Simulation summary

formula & case & method & nearest-neighbor distance from the molecule's Hf to surface Cl [Å] \\
\hline
Cl-terminated Si(100)-(2×1), one Cl per surface dimer atom & HfCl4 adsorbed, 1.18 nm² supercell & r²SCAN+rVV10 & 3.69 \\